compound  case  method  remark  transition-state energy relative to the adsorbed state [eV]
a-Si3N4 with 4.3 NH2/nm² and 4.3 NH/nm²  reaction N-H* + Mo(NtBu)2(NMe2)2 → N-Mo(NtBu)2(NMe2)* + HNMe2 (Mo(NtBu)2(NMe2)2 = bis(tert-butylimido)bis(dimethylamido)molybdenum) at a full inhibitor layer of butanal (bound by butanal → C4H8O*; 0.9 per nm²), supercell area of 1.16 nm²  rev-vdW-DF2//r2SCAN+rVV10  not checked against measurements; crowded by its periodic images; its edge-sharing tetrahedra may be unusually reactive; one patch of a glass that a learned potential made; the slab has a lower form  0.88